Calculations on Mg6ZrSc7 in No. 38 with SOGGA11 yield a density of states within about 0.4 eV of the Fermi level of 1.171 states/eV per atom and an energy of mixing from Mg3Zr4 and Mg3Sc4 in the I4/mmm structure of -2.166 meV/atom.